Computed values

| compound | space group | functional | result |
|---|---|---|---|
| OsAl2 | I4/mmm | r²SCAN | ΔHf -0.63 eV per atom |
| monoclinic Ba2CeTaO6 | C2/m | r²SCAN | shear modulus 46 GPa; tensile modulus 124 GPa |
| Sc3V2F15 | Amm2 | r2SCAN+U | calculated band-gap energy 1.82 eV |
| monoclinic Pb7S2I3Br7 | Pm | GGA-PBE | magnetization M 0.00 μB per atom |